First-principles data

HfTi5C4 in C2/m | DFT (r2SCAN) | elastic constant C$_{11}$ 399 GPa | elastic constant C$_{12}$ 86.9 GPa | elastic constant C$_{13}$ 82.2 GPa | elastic constant C$_{22}$ 403 GPa | elastic constant C$_{23}$ 96.4 GPa | elastic constant C$_{33}$ 310 GPa